Simulation summary

## ClF₃ on an a-HfO₂ slab with a surface density of 6.7 F per nm², not dissociated, surface concentration 0.84E14 cm-2
r2SCAN+rVV10 results
remark: partly dissociated, with a bond stretched by over 18%; one small patch, and a learned potential made the glass; the surface is metastable, as it has a lower form; at best metastable, as a reacted form is lower in r2SCAN+rVV10
slab deformation energy: 0.67 eV
adsorbate distortion energy: 0.79 eV
interaction energy of the deformed adsorbate and surface: -2.66 eV
dispersion component of the adsorption energy from the nonlocal correlation functional: -0.26 eV
ZPE change on adsorption: 0.03 eV
highest adsorbate harmonic frequency: 673 cm-1

## Si₂H₆ on GaN(0001) with the top Ga atoms 75% NH₂- and 25% NH₃-covered, not dissociated, surface concentration 0.95E14 cm-2
r2SCAN+rVV10 results
remark: the slab has an unscreened polarization field
slab deformation energy: 0.01 eV
adsorbate distortion energy: 0.05 eV
interaction energy of the deformed adsorbate and surface: -0.39 eV
dispersion component of the adsorption energy from the nonlocal correlation functional: -0.22 eV